DFT results

1. KLaTi2O6 (P4/mmm), under biaxial strain of +2% in the (001) plane: DFT-r2SCAN (remark: doubtful) hole mass (harmonic mean over directions) 1.194 m_e